Cs2CaI4 (space group No. 139), I-site Br (Br_I) (2-fold site), 1-in-20 replacement by r2SCAN+D3(BJ)-ATM -> ΔE_sub -0.38 eV
CoSn(10-10) (space group No. 194), 6.7 Å thin film by HSE06 -> DOS within ~0.2 eV of E_F 0.397 states/eV per atom
Nb4WCr3N4 (space group No. 99), neutral Nb vacancy (V_Nb) (site 2 of 4), 48-atom supercell by r²SCAN -> DOS within ~0.4 eV of E_F 0.385 states/eV per atom
ordered Ba0.5Ca0.5FeO3 (space group No. 123), Ca-site Sr (Sr_Ca), 1-in-4 replacement by r²SCAN -> DOS within ~0.4 eV of E_F 0.169 states/eV per atom, near-E_F spin polarization 19.61 %, net μ_spin per cell 31.61 μB, max. atomic spin moment m_s 3.294 μB
YFe3Ni2 (space group No. 191) by PBEsol -> DOS within ~0.4 eV of E_F 1.140 states/eV per atom, near-E_F spin polarization -37.29 %, max. atomic spin moment m_s 2.236 μB
CsCoF3 (space group No. 194) by HSE06 -> magnetic moment per atom 0.60 μB per atom
TiTaAl4 (space group I-4m2), Ga substituting for Al (next to 8 Al and 4 Ti), 1 in 16 by HSE06 -> DOS within ~0.4 eV of E_F 0.382 states/eV per atom
MgHf2O5 (space group No. 63) by optB88-vdW (remark: doubtful) -> m_h* (harmonic average over directions) 1.043 m_0